Computed values

At the DFT (PBEsol) level, randomly distributed O interstitials in hexagonal Si$_2$V (P6$_2$22, #180) (N$_{defects}$/N$_{sites}$ = 3.2/100) (remark: the interstitials may not be on their most stable site) shows a typical distance from O to the nearest O of 4.95 Å, a typical distance from O to the nearest V of 1.95 Å, a typical distance from O to the nearest Si of 1.78 Å, a typical distance from V to the nearest V of 3.07 Å, a typical distance from V to the nearest Si of 2.48 Å and a typical distance from Si to the nearest Si of 2.47 Å.

At the DFT (PBEsol) level, randomly placed O atoms on N sites in ZrN (Fm-3m) (12.0 per 100 lattice sites, or 24% of the N sites) shows a typical distance from O to the nearest O of 3.15 Å, a typical distance from O to the nearest N of 3.18 Å, a typical distance from O to the nearest Zr of 2.28 Å, a typical distance from N to the nearest N of 3.20 Å, a typical distance from N to the nearest Zr of 2.22 Å and a typical distance from Zr to the nearest Zr of 3.13 Å.

According to DFT (PBEsol), randomly placed interstitial O atoms in NiSi2 (Fm-3m) (2.9 per 100 lattice sites) has a typical distance from O to the nearest O of 4.38 Å, a typical distance from O to the nearest Ni of 1.90 Å, a typical distance from O to the nearest Si of 1.69 Å, a typical distance from Ni to the nearest Ni of 3.72 Å, a typical distance from Ni to the nearest Si of 2.30 Å and a typical distance from Si to the nearest Si of 2.62 Å.

At the DFT (PBEsol) level, Ir$_{65}$O$_{35}$ (amorphous) (quenched from the melt) (remark: its elements have begun to separate, so it may depend on the cell's size; a learned potential made the glass) shows a typical distance from O to the nearest O of 2.56 Å, a typical distance from O to the nearest Ir of 1.95 Å and a typical distance from Ir to the nearest Ir of 2.56 Å.

According to DFT (PBEsol), randomly distributed O_C substitutional defects in cubic CTi (Fm$\bar{3}$m, #225) (C-site fraction 12%, overall site fraction 5.8/100) has a typical distance from O to the nearest O of 3.02 Å, a typical distance from O to the nearest C of 2.99 Å, a typical distance from O to the nearest Ti of 2.11 Å, a typical distance from C to the nearest C of 3.02 Å, a typical distance from C to the nearest Ti of 2.10 Å and a typical distance from Ti to the nearest Ti of 2.99 Å.